Simulation summary

crystal & symmetry & method & electron effective mass [electron masses] \\
\hline
tetragonal BiAsO$_{4}$ & I4$_{1}$/amd & DFT (r2SCAN) & 1.30 \\
monoclinic Cr$_{2}$PbRb$_{3}$Br$_{9}$ & Cm & r²SCAN+U+rVV10 & 0.83 \\